Calculated properties

When electrons in chalcopyrite MgSiAs2 (I-42d) is calculated with PBEsol on HSE06 bands, the drift mobility at 300 K (a) is 570 cm²/(V s) and the drift mobility at 300 K (c) is 450 cm²/(V s).
We ran PBEsol on HSE06 bands on holes in A-type Y2O3 and found that its drift mobility at 300 K (a) is 18 cm²/(V s) and its drift mobility at 300 K (c) is 35 cm²/(V s).
We ran PBEsol on HSE06 bands on holes in anatase TiO2 (I41/amd) (remark: The power factor isn't converged with the carriers' mesh of wavevectors) and found that its drift mobility at 300 K is 22 cm²/(V s), its weighted mobility at 300 K is 180 cm²/(V s), its diffusion coefficient at 300 K is 0.57 cm²/s, its momentum relaxation time at 300 K is 22 fs, its acoustic branches share of resistance to nearest 5 percent is 0.00 and its conductivity mass at 300 K is 1.8 m_e.
We ran PBEsol on HSE06 bands on conduction electrons in ordered GaAs0.875P0.125 (F-43m) and found that its drift mobility at 300 K is 8400 cm²/(V s), its weighted mobility at 300 K is 170 cm²/(V s), its diffusion coefficient at 300 K is 220 cm²/s, its momentum relaxation time at 300 K is 390 fs, its acoustic branches share of resistance to nearest 5 percent is 15 and its conductivity mass at 300 K is 0.082 m_e.
We ran PBEsol on HSE06 bands on holes in β-Ga2O3 (C2/m) (remark: Along at least one direction, the mobility isn't converged; At their thermal speed the carriers would travel less than 0.5 nm between collisions, so transport in bands, which the calculation assumes, doesn't hold) and found that its drift mobility at 300 K is 2.2 cm²/(V s), its weighted mobility at 300 K is 52 cm²/(V s), its diffusion coefficient at 300 K is 0.057 cm²/s, its momentum relaxation time at 300 K is 5.7 fs, its conductivity mass at 300 K is 4.7 m_e and its density of states mass of all valleys at 300 K is 8.3 m_e.
We ran PBEsol on HSE06 bands on conduction electrons in β-Ge3N4 (P63/m) and found that its drift mobility at 300 K (a) is 460 cm²/(V s) and its drift mobility at 300 K (c) is 490 cm²/(V s).
We ran PBEsol on HSE06 bands with spin–orbit coupling on holes in hexagonal GaTe (P63/mmc) and found that its drift mobility at 300 K (a) is 220 cm²/(V s) and its drift mobility at 300 K (c) is 730 cm²/(V s).
We ran PBEsol on HSE06 bands with spin–orbit coupling on holes in chalcopyrite AgAlS2 (remark: At their thermal speed the carriers would travel less than 0.5 nm between collisions, so transport in bands, which the calculation assumes, doesn't hold) and found that its drift mobility at 300 K (a) is 5.9 cm²/(V s) and its drift mobility at 300 K (c) is 3.9 cm²/(V s).
We ran PBEsol on HSE06 bands with spin–orbit coupling on holes in ordered In0.25Al0.75As (P-43m) and found that its drift mobility at 300 K is 160 cm²/(V s), its weighted mobility at 300 K is 160 cm²/(V s), its diffusion coefficient at 300 K is 4.1 cm²/s, its momentum relaxation time at 300 K is 56 fs, its acoustic branches share of resistance to nearest 5 percent is 20 and its conductivity mass at 300 K is 0.62 m_e.
We ran PBEsol on HSE06 bands with spin–orbit coupling on holes in CuAu-ordered GaAs0.5P0.5 and found that its drift mobility at 300 K (a) is 380 cm²/(V s) and its drift mobility at 300 K (c) is 360 cm²/(V s).
When holes in β-InSe (P63/mmc) is calculated with PBEsol on HSE06 bands with spin–orbit coupling, the drift mobility at 300 K (a) is 37 cm²/(V s) and the drift mobility at 300 K (c) is 280 cm²/(V s).
When holes in hexagonal Li2O2 (P63/mmc) is calculated with PBEsol on HSE06 bands with spin–orbit coupling (remark: At their thermal speed the carriers would travel less than 0.5 nm between collisions, so transport in bands, which the calculation assumes, doesn't hold), the drift mobility at 300 K is 3.5 cm²/(V s), the weighted mobility at 300 K is 87 cm²/(V s), the diffusion coefficient at 300 K is 0.090 cm²/s, the momentum relaxation time at 300 K is 7.7 fs, the acoustic branches share of resistance to nearest 5 percent is 5 and the conductivity mass at 300 K is 3.8 m_e.
When conduction electrons in chalcopyrite AgAlSe2 is calculated with PBEsol on HSE06 bands, the drift mobility at 300 K (a) is 570 cm²/(V s) and the drift mobility at 300 K (c) is 640 cm²/(V s).
We ran PBEsol on HSE06 bands on conduction electrons in tetragonal rutile SnO2 and found that its drift mobility at 300 K (a) is 340 cm²/(V s) and its drift mobility at 300 K (c) is 490 cm²/(V s).
When conduction electrons in SrCu2O2 (I41/amd) is calculated with PBEsol on HSE06 bands with spin–orbit coupling, the drift mobility at 300 K is 130 cm²/(V s), the weighted mobility at 300 K is 21 cm²/(V s), the diffusion coefficient at 300 K is 3.4 cm²/s, the momentum relaxation time at 300 K is 24 fs, the acoustic branches share of resistance to nearest 5 percent is 0.00 and the conductivity mass at 300 K is 0.34 m_e.
When electrons in GaAl3Sb4 (P-43m) is calculated with PBEsol on HSE06 bands with spin–orbit coupling, the drift mobility at 300 K is 4500 cm²/(V s), the weighted mobility at 300 K is 230 cm²/(V s), the diffusion coefficient at 300 K is 120 cm²/s, the momentum relaxation time at 300 K is 380 fs, the acoustic branches share of resistance to nearest 5 percent is 5 and the conductivity mass at 300 K is 0.15 m_e.